Calculated properties

formula; symmetry; method; result
Sr2ZrSnO6; #123; DFT-PBEsol; "Voigt–Reuss–Hill shear modulus 93.17 GPa; VRH Young's modulus 234.5 GPa; c11 283.3 GPa; c12 126.2 GPa; c13 79.71 GPa; c33 319.1 GPa"
CoNiCu; P3m1; EAM (force field); "Voigt–Reuss–Hill shear modulus 70.31 GPa; VRH Young's modulus 183.2 GPa; c11 275.9 GPa; c12 108.6 GPa; c13 82.74 GPa; c33 291.1 GPa"
TiVSi4; #22; PET-OMat-S (machine-learned potential); "Voigt–Reuss–Hill shear modulus 119.8 GPa; VRH Young's modulus 286.5 GPa"
ordered AgIn0.5Ga0.5Te2; #82; DFT-PBEsol; "Voigt–Reuss–Hill shear modulus 16.13 GPa; VRH Young's modulus 43.40 GPa; excess enthalpy over a mechanical mixture of I-42d AgInTe2 and I-42d AgGaTe2 1.619 meV per atom; Poisson's ratio (Hill) 0.345; longitudinal wave velocity of the polycrystalline aggregate 3.367 km s⁻¹; transverse wave speed cT in a polycrystalline solid 1.637 km s⁻¹"
L12-ordered AgAu3; -; MACE-MPA-0 (machine-learned potential); "Voigt–Reuss–Hill shear modulus 23.45 GPa; VRH Young's modulus 65.96 GPa; maximum zone-centre phonon frequency ω_max of the modelled cell 135.1 1/cm; mixing energy relative to Ag and Au in the Fm-3m structure -41.18 meV per atom; Poisson's ratio (Hill) 0.406; longitudinal wave velocity of the polycrystalline aggregate 3.041 km s⁻¹"
ordered GaSb0.75As0.25; #215; PET-OMat-S (machine-learned potential); "Voigt–Reuss–Hill shear modulus 29.88 GPa; VRH Young's modulus 73.97 GPa; excess enthalpy over a mechanical mixture of F-43m GaAs and F-43m GaSb 17.49 meV per atom; Poisson's ratio (Hill) 0.238; empirical-model Hv 4.512 GPa; longitudinal wave velocity of the polycrystalline aggregate 4.066 km s⁻¹"
ordered Sn0.125Si0.875C; #6; DFT-PBE; "Voigt–Reuss–Hill shear modulus 163.6 GPa; VRH Young's modulus 384.7 GPa; Poisson's ratio (Hill) 0.176; empirical-model Hv 24.70 GPa"
ordered Ge0.25Sn0.25Si0.5O2; #10; SevenNet-l3i5+D3(BJ) (machine-learned potential); "Voigt–Reuss–Hill shear modulus 142.2 GPa; VRH Young's modulus 355.7 GPa; maximum zone-centre phonon frequency ω_max of the modelled cell 910.1 1/cm; excess enthalpy over a mechanical mixture of P2/m GeSi3O8 and P2/m GeSn3O8 64.23 meV per atom"